Calculated properties

Formula & Space group & Method & Enthalpy of formation [eV/atom] & measured \\
\hline
BaZn$_4$O$_5$ & #65 & r²SCAN & -1.83 & - \\
Hf2TiN4 & Pnma & r²SCAN & -1.77 & - \\
ScIn2N3 & P-3m1 & r²SCAN & -0.66 & - \\
Zr4CoPd4Pb4 & P-42m & r²SCAN & -0.48 & - \\
PtIn$_4$ & #166 & r²SCAN & -0.34 & - \\
Ba$_2$CaGe$_2$ & #62 & r²SCAN & -0.68 & - \\
MgCN$_2$ & #58 & r2SCAN+rVV10 & -0.74 & MgCN2 (R-3m): formation enthalpy -60.3 kcal/mol (298 K) \\
AlSi3N5 & Cmc21 & r²SCAN & -1.23 & - \\